Simulation summary

yttrium gallium sulfide Y4GaS2 in No. 63 by DFT-r2SCAN -> ħω_p 2.38 eV, Fermi velocity v_F (rms) 3.02 ×10⁵ m/s, interconnect figure of merit ρλ 28.0 ×10⁻¹⁶ Ω m², minimum unscreened plasma frequency 1.55 eV, maximum plasma energy ħω_p 2.87 eV, resistivity–mean free path product along the best axis 19.9 ×10⁻¹⁶ Ω m²
Y2ZnS in Cmcm by DFT-r2SCAN -> ħω_p 3.27 eV, Fermi velocity v_F (rms) 3.96 ×10⁵ m/s, interconnect figure of merit ρλ 19.7 ×10⁻¹⁶ Ω m², minimum unscreened plasma frequency 2.41 eV, maximum plasma energy ħω_p 3.76 eV, resistivity–mean free path product along the best axis 15.9 ×10⁻¹⁶ Ω m²
strontium copper phosphide SrCu2P2 in No. 139 by DFT-r2SCAN -> ħω_p 2.49 eV, Fermi velocity v_F (rms) 4.38 ×10⁵ m/s, interconnect figure of merit ρλ 37.8 ×10⁻¹⁶ Ω m², minimum unscreened plasma frequency 2.46 eV, maximum plasma energy ħω_p 2.51 eV, resistivity–mean free path product along the best axis 34.6 ×10⁻¹⁶ Ω m²
ordered Ti2Hg0.5Cd0.5N in No. 187 by DFT-r2SCAN -> ħω_p 3.88 eV, Fermi velocity v_F (rms) 4.20 ×10⁵ m/s, interconnect figure of merit ρλ 14.6 ×10⁻¹⁶ Ω m², minimum unscreened plasma frequency 3.09 eV, maximum plasma energy ħω_p 4.23 eV, resistivity–mean free path product along the best axis 12.1 ×10⁻¹⁶ Ω m²
La3In4 intermetallic in No. 71 by DFT-r2SCAN -> ħω_p 2.21 eV, Fermi velocity v_F (rms) 3.08 ×10⁵ m/s, interconnect figure of merit ρλ 32.8 ×10⁻¹⁶ Ω m², minimum unscreened plasma frequency 1.25 eV, maximum plasma energy ħω_p 2.75 eV, resistivity–mean free path product along the best axis 20.7 ×10⁻¹⁶ Ω m²
BaAg2Bi2 in I4/mmm by r2SCAN+rVV10 -> ħω_p 3.04 eV, Fermi velocity v_F (rms) 4.80 ×10⁵ m/s, interconnect figure of merit ρλ 28.7 ×10⁻¹⁶ Ω m², minimum unscreened plasma frequency 2.79 eV, maximum plasma energy ħω_p 3.16 eV, resistivity–mean free path product along the best axis 28.5 ×10⁻¹⁶ Ω m²
RhIrIn4 intermetallic in No. 123 by DFT-r2SCAN -> ħω_p 5.98 eV, Fermi velocity v_F (rms) 8.11 ×10⁵ m/s, interconnect figure of merit ρλ 12.0 ×10⁻¹⁶ Ω m², minimum unscreened plasma frequency 4.44 eV, maximum plasma energy ħω_p 6.61 eV, resistivity–mean free path product along the best axis 9.58 ×10⁻¹⁶ Ω m²
silver gold tin sulfide Ag2AuSnS4 in No. 121 by DFT-r2SCAN -> ħω_p 2.39 eV, Fermi velocity v_F (rms) 2.64 ×10⁵ m/s, interconnect figure of merit ρλ 25.4 ×10⁻¹⁶ Ω m², minimum unscreened plasma frequency 2.38 eV, maximum plasma energy ħω_p 2.39 eV, resistivity–mean free path product along the best axis 24.0 ×10⁻¹⁶ Ω m²
Ca6Mg2In intermetallic in No. 164 by DFT-r2SCAN -> ħω_p 3.14 eV, Fermi velocity v_F (rms) 3.59 ×10⁵ m/s, interconnect figure of merit ρλ 20.3 ×10⁻¹⁶ Ω m², minimum unscreened plasma frequency 2.98 eV, maximum plasma energy ħω_p 3.44 eV, resistivity–mean free path product along the best axis 19.1 ×10⁻¹⁶ Ω m²
La2Pt3CuZn4 in P-4m2 by DFT-r2SCAN -> ħω_p 4.44 eV, Fermi velocity v_F (rms) 5.38 ×10⁵ m/s, interconnect figure of merit ρλ 13.9 ×10⁻¹⁶ Ω m², minimum unscreened plasma frequency 3.67 eV, maximum plasma energy ħω_p 4.77 eV, resistivity–mean free path product along the best axis 11.6 ×10⁻¹⁶ Ω m²
Y3RuAg2 intermetallic in No. 123 by DFT-r2SCAN -> ħω_p 4.46 eV, Fermi velocity v_F (rms) 5.22 ×10⁵ m/s, interconnect figure of merit ρλ 13.7 ×10⁻¹⁶ Ω m², minimum unscreened plasma frequency 4.22 eV, maximum plasma energy ħω_p 4.90 eV, resistivity–mean free path product along the best axis 12.3 ×10⁻¹⁶ Ω m²
Hf3Mn intermetallic in No. 71 by DFT-r2SCAN -> ħω_p 4.12 eV, Fermi velocity v_F (rms) 5.05 ×10⁵ m/s, interconnect figure of merit ρλ 15.3 ×10⁻¹⁶ Ω m², minimum unscreened plasma frequency 3.70 eV, maximum plasma energy ħω_p 4.49 eV, resistivity–mean free path product along the best axis 13.4 ×10⁻¹⁶ Ω m²
Ir3Zn2Ga2 intermetallic in No. 166 by DFT-r2SCAN -> ħω_p 5.01 eV, Fermi velocity v_F (rms) 5.79 ×10⁵ m/s, interconnect figure of merit ρλ 13.2 ×10⁻¹⁶ Ω m², minimum unscreened plasma frequency 4.32 eV, maximum plasma energy ħω_p 5.32 eV, resistivity–mean free path product along the best axis 12.0 ×10⁻¹⁶ Ω m²
La4NiAg intermetallic in No. 11 by DFT-r2SCAN -> ħω_p 1.98 eV, Fermi velocity v_F (rms) 2.42 ×10⁵ m/s, interconnect figure of merit ρλ 31.9 ×10⁻¹⁶ Ω m², minimum unscreened plasma frequency 1.88 eV, maximum plasma energy ħω_p 2.07 eV, resistivity–mean free path product along the best axis 28.7 ×10⁻¹⁶ Ω m²
CaPd4Sn12 intermetallic in No. 204 by DFT-r2SCAN -> ħω_p 3.19 eV, Fermi velocity v_F (rms) 4.50 ×10⁵ m/s, interconnect figure of merit ρλ 24.3 ×10⁻¹⁶ Ω m²
Zr2PtGa8 intermetallic in No. 123 by DFT-r2SCAN -> ħω_p 4.75 eV, Fermi velocity v_F (rms) 7.33 ×10⁵ m/s, interconnect figure of merit ρλ 16.8 ×10⁻¹⁶ Ω m², minimum unscreened plasma frequency 3.38 eV, maximum plasma energy ħω_p 5.31 eV, resistivity–mean free path product along the best axis 13.7 ×10⁻¹⁶ Ω m²
ScNi4Al8 intermetallic in No. 139 by DFT-r2SCAN -> ħω_p 4.36 eV, Fermi velocity v_F (rms) 5.40 ×10⁵ m/s, interconnect figure of merit ρλ 15.4 ×10⁻¹⁶ Ω m², minimum unscreened plasma frequency 4.06 eV, maximum plasma energy ħω_p 4.51 eV, resistivity–mean free path product along the best axis 14.9 ×10⁻¹⁶ Ω m²
InGa8Al2 intermetallic in No. 12 by DFT-r2SCAN -> ħω_p 6.59 eV, Fermi velocity v_F (rms) 10.1 ×10⁵ m/s, interconnect figure of merit ρλ 12.1 ×10⁻¹⁶ Ω m², minimum unscreened plasma frequency 6.42 eV, maximum plasma energy ħω_p 6.90 eV, resistivity–mean free path product along the best axis 11.2 ×10⁻¹⁶ Ω m²
Zr6CN2 in No. 162 by DFT-r2SCAN -> ħω_p 2.96 eV, Fermi velocity v_F (rms) 3.33 ×10⁵ m/s, interconnect figure of merit ρλ 20.6 ×10⁻¹⁶ Ω m², minimum unscreened plasma frequency 2.92 eV, maximum plasma energy ħω_p 3.03 eV, resistivity–mean free path product along the best axis 19.0 ×10⁻¹⁶ Ω m²
platinum selenide Pt3Se4 in No. 227 by DFT-r2SCAN -> ħω_p 2.22 eV, Fermi velocity v_F (rms) 3.86 ×10⁵ m/s, interconnect figure of merit ρλ 41.1 ×10⁻¹⁶ Ω m²
TlReOBr4 in No. 12 by r2SCAN+rVV10 -> ħω_p 2.01 eV, Fermi velocity v_F (rms) 7.62 ×10⁵ m/s, interconnect figure of merit ρλ 92.9 ×10⁻¹⁶ Ω m², minimum unscreened plasma frequency 0.09 eV, maximum plasma energy ħω_p 3.47 eV, resistivity–mean free path product along the best axis 31.0 ×10⁻¹⁶ Ω m²
LiPtIn2 intermetallic in No. 225 by DFT-r2SCAN -> ħω_p 7.33 eV, Fermi velocity v_F (rms) 12.6 ×10⁵ m/s, interconnect figure of merit ρλ 11.9 ×10⁻¹⁶ Ω m²
Ag3SiSe4 in No. 121 by r2SCAN+rVV10 -> ħω_p 2.18 eV, Fermi velocity v_F (rms) 2.09 ×10⁵ m/s, interconnect figure of merit ρλ 22.9 ×10⁻¹⁶ Ω m², minimum unscreened plasma frequency 2.03 eV, maximum plasma energy ħω_p 2.26 eV, resistivity–mean free path product along the best axis 20.7 ×10⁻¹⁶ Ω m²
lanthanum ruthenium iridium silicide La2RuIr3Si4 in No. 115 by DFT-r2SCAN -> ħω_p 3.84 eV, Fermi velocity v_F (rms) 4.52 ×10⁵ m/s, interconnect figure of merit ρλ 16.4 ×10⁻¹⁶ Ω m², minimum unscreened plasma frequency 1.70 eV, maximum plasma energy ħω_p 4.54 eV, resistivity–mean free path product along the best axis 12.0 ×10⁻¹⁶ Ω m²
Sc3Ni8Al in R3m by DFT-r2SCAN -> ħω_p 2.92 eV, Fermi velocity v_F (rms) 2.28 ×10⁵ m/s, interconnect figure of merit ρλ 13.7 ×10⁻¹⁶ Ω m², minimum unscreened plasma frequency 2.57 eV, maximum plasma energy ħω_p 3.09 eV, resistivity–mean free path product along the best axis 12.5 ×10⁻¹⁶ Ω m²
YHf5 intermetallic in No. 189 by DFT-r2SCAN -> ħω_p 3.21 eV, Fermi velocity v_F (rms) 3.70 ×10⁵ m/s, interconnect figure of merit ρλ 19.4 ×10⁻¹⁶ Ω m², minimum unscreened plasma frequency 2.76 eV, maximum plasma energy ħω_p 3.42 eV, resistivity–mean free path product along the best axis 18.2 ×10⁻¹⁶ Ω m²
neptunium rhodium germanide NpRh2Ge2 in No. 139 by DFT-r2SCAN -> ħω_p 3.72 eV, Fermi velocity v_F (rms) 4.66 ×10⁵ m/s, interconnect figure of merit ρλ 17.8 ×10⁻¹⁶ Ω m², minimum unscreened plasma frequency 3.05 eV, maximum plasma energy ħω_p 4.78 eV, resistivity–mean free path product along the best axis 11.4 ×10⁻¹⁶ Ω m²
La3Al2Sn4 intermetallic in No. 12 by DFT-r2SCAN -> ħω_p 2.89 eV, Fermi velocity v_F (rms) 4.23 ×10⁵ m/s, interconnect figure of merit ρλ 26.4 ×10⁻¹⁶ Ω m², minimum unscreened plasma frequency 2.66 eV, maximum plasma energy ħω_p 3.10 eV, resistivity–mean free path product along the best axis 23.3 ×10⁻¹⁶ Ω m²
Rh8In intermetallic in No. 139 by DFT-r2SCAN -> ħω_p 4.56 eV, Fermi velocity v_F (rms) 2.84 ×10⁵ m/s, interconnect figure of merit ρλ 7.64 ×10⁻¹⁶ Ω m², minimum unscreened plasma frequency 4.44 eV, maximum plasma energy ħω_p 4.79 eV, resistivity–mean free path product along the best axis 6.78 ×10⁻¹⁶ Ω m²
Ti3Cu4 in I4/mmm by DFT-r2SCAN -> ħω_p 3.27 eV, Fermi velocity v_F (rms) 4.09 ×10⁵ m/s, interconnect figure of merit ρλ 19.4 ×10⁻¹⁶ Ω m², minimum unscreened plasma frequency 1.80 eV, maximum plasma energy ħω_p 3.80 eV, resistivity–mean free path product along the best axis 14.4 ×10⁻¹⁶ Ω m²
Ni2IrZn intermetallic in No. 65 by DFT-r2SCAN -> ħω_p 4.69 eV, Fermi velocity v_F (rms) 3.56 ×10⁵ m/s, interconnect figure of merit ρλ 8.92 ×10⁻¹⁶ Ω m², minimum unscreened plasma frequency 3.94 eV, maximum plasma energy ħω_p 5.35 eV, resistivity–mean free path product along the best axis 7.92 ×10⁻¹⁶ Ω m²
Ag2Al5 intermetallic in No. 166 by DFT-r2SCAN -> ħω_p 7.82 eV, Fermi velocity v_F (rms) 10.5 ×10⁵ m/s, interconnect figure of merit ρλ 9.18 ×10⁻¹⁶ Ω m², minimum unscreened plasma frequency 7.55 eV, maximum plasma energy ħω_p 7.95 eV, resistivity–mean free path product along the best axis 8.86 ×10⁻¹⁶ Ω m²